Calculated properties

When LaIn(BO3)2 (#148) is calculated with r²SCAN, the total magnetic moment per atom is 0.00 μB per atom.

We ran optB86b-vdW on TiAg2 (#191) and found that its volume per atom is 16.8 A^3/atom.